Calculated properties

- amorphous InGaZnO₄ (a-InGaZnO₄), O atom (bonded to 1 In, 1 Ga and 1 Zn; 3.67 Å from the defect) at interstitial H (charge +1; as a hydroxyl; nearest metals Ga at 2.4 Å, Ga at 2.6 Å, In at 2.7 Å, In at 2.8 Å and In at 2.8 Å): DFT (r2SCAN) (remark: not checked against measurements; a learned potential made the glass; without the cell's charged background, about 0.2 eV higher per unit of positive charge; with the core hole its sign may differ) initial-state O 1s core-level shift (CLS) from the mean O binding energy in the defect-free film -0.15 eV, O 1s binding energy shift without final-state effects, relative to the same atom in the absence of the defect 0.07 eV
- non-crystalline In–Ga–Zn oxide with [In]:[Ga]:[Zn] = 1:3:2, O atom (bonded to 2 Ga and 1 Zn; 2.91 Å from the defect) at interstitial H (charge -1; as H on metal; nearest metals Ga at 1.6 Å, Zn at 2.0 Å, Ga at 2.6 Å, Ga at 2.9 Å and Ga at 3.0 Å): DFT (r2SCAN) (remark: not checked against measurements; a learned potential made the glass; usually not the lowest form at this charge; without the cell's charged background, about 0.2 eV higher per unit of positive charge; with the core hole its sign may differ) initial-state O 1s core-level shift (CLS) from the mean O binding energy in the defect-free film 0.14 eV, O 1s binding energy shift without final-state effects, relative to the same atom in the absence of the defect -0.10 eV
- amorphous indium-gallium oxide (1:1 In:Ga), O atom (bonded to 1 In and 2 Ga; 2.83 Å from the defect) at interstitial H (charge +1; as a hydroxyl; nearest metals Ga at 2.4 Å, In at 2.7 Å, Ga at 3.0 Å, Ga at 3.0 Å and In at 3.1 Å): DFT (r2SCAN) (remark: not checked against measurements; a learned potential made the glass; without the cell's charged background, about 0.2 eV higher per unit of positive charge; with the core hole its sign may differ) initial-state O 1s core-level shift (CLS) from the mean O binding energy in the defect-free film -0.04 eV, O 1s binding energy shift without final-state effects, relative to the same atom in the absence of the defect 0.17 eV
- amorphous In-Ga-Zn oxide (In:Ga:Zn = 1:3:6), O atom (bonded to 2 In and 2 Zn; 2.91 Å from the defect) at interstitial H (charge -1; as H on metal; nearest metals Zn at 1.7 Å, In at 1.9 Å, Zn at 2.8 Å, Zn at 2.9 Å and Zn at 3.2 Å): DFT (r2SCAN) (remark: not checked against measurements; a learned potential made the glass; usually not the lowest form at this charge; without the cell's charged background, about 0.2 eV higher per unit of positive charge; with the core hole its sign may differ) initial-state O 1s core-level shift (CLS) from the mean O binding energy in the defect-free film -0.05 eV, O 1s binding energy shift without final-state effects, relative to the same atom in the absence of the defect -0.22 eV
- amorphous Ga₂O₃ (a-Ga₂O₃), O atom (bonded to 3 Ga; 2.88 Å from the defect) at interstitial H (charge -1; as H on metal; nearest metals Ga at 1.5 Å, Ga at 3.0 Å, Ga at 3.1 Å, Ga at 3.1 Å and Ga at 3.2 Å): DFT (r2SCAN) (remark: not checked against measurements; a learned potential made the glass; usually not the lowest form at this charge; without the cell's charged background, about 0.2 eV higher per unit of positive charge; with the core hole its sign may differ) initial-state O 1s core-level shift (CLS) from the mean O binding energy in the defect-free film 0.49 eV, O 1s binding energy shift without final-state effects, relative to the same atom in the absence of the defect 0.05 eV
- amorphous In-Ga-Zn oxide (In:Ga:Zn = 5:1:6), O atom (bonded to 1 In, 1 Ga and 2 Zn; 2.98 Å from the defect) at an O vacancy holding one H (charge +1; as H on metal; the missing O was bonded to 1 In, 1 Ga and 2 Zn; nearest metals Zn at 1.9 Å, In at 2.0 Å, Ga at 2.9 Å, Zn at 3.5 Å and Zn at 3.6 Å): DFT (r2SCAN) (remark: not checked against measurements; a learned potential made the glass; includes a lasting rearrangement of the glass; without the cell's charged background, about 0.2 eV higher per unit of positive charge; with the core hole its sign may differ) initial-state O 1s core-level shift (CLS) from the mean O binding energy in the defect-free film 0.11 eV, O 1s binding energy shift without final-state effects, relative to the same atom in the absence of the defect 0.03 eV
- amorphous gallium-zinc oxide (1:5 Ga:Zn), O atom (bonded to 1 Ga and 3 Zn; 3.81 Å from the defect) at an O vacancy holding one H (charge +1; as H on metal; the missing O was bonded to 1 Ga and 2 Zn; nearest metals Ga at 1.9 Å, Zn at 2.0 Å, Zn at 2.6 Å, Zn at 2.8 Å and Zn at 2.9 Å): DFT (r2SCAN) (remark: not checked against measurements; a learned potential made the glass; includes a lasting rearrangement of the glass; without the cell's charged background, about 0.2 eV higher per unit of positive charge; with the core hole its sign may differ) initial-state O 1s core-level shift (CLS) from the mean O binding energy in the defect-free film 0.39 eV, O 1s binding energy shift without final-state effects, relative to the same atom in the absence of the defect 0.00 eV
- non-crystalline In–Ga–Zn oxide with [In]:[Ga]:[Zn] = 4:2:3, O atom (bonded to 3 In; 2.82 Å from the defect) at an O vacancy holding two H (charge 0; as two H on metals; the missing O was bonded to 3 In; nearest metals In at 1.9 Å, In at 2.2 Å, In at 2.3 Å, Zn at 2.9 Å and Zn at 3.2 Å): DFT (r2SCAN) (remark: not checked against measurements; a learned potential made the glass; with the core hole its sign may differ) initial-state O 1s core-level shift (CLS) from the mean O binding energy in the defect-free film -0.23 eV, O 1s binding energy shift without final-state effects, relative to the same atom in the absence of the defect -0.05 eV
- non-crystalline In–Ga–Zn oxide with [In]:[Ga]:[Zn] = 5:1:3, O atom (bonded to 2 In and 1 Ga; 2.63 Å from the defect) at an O vacancy (charge +2; the missing O was bonded to 4 In; nearest metals In at 2.2 Å, In at 2.4 Å, In at 2.4 Å, In at 2.4 Å and Zn at 3.6 Å): DFT (r2SCAN) (remark: not checked against measurements; a learned potential made the glass; without the cell's charged background, about 0.2 eV higher per unit of positive charge; with the core hole its sign may differ) initial-state O 1s core-level shift (CLS) from the mean O binding energy in the defect-free film 0.22 eV, O 1s binding energy shift without final-state effects, relative to the same atom in the absence of the defect 0.42 eV